DFT results

tetragonal Y5Ga2Al [No. 140]; r2SCAN meta-GGA; shear modulus 38.5 GPa; modulus of elasticity 95.4 GPa; transverse contraction ratio 0.24; density ρ 4.80 g/cm3; bulk modulus B 60.5 GPa; universal anisotropy index A^U 0.46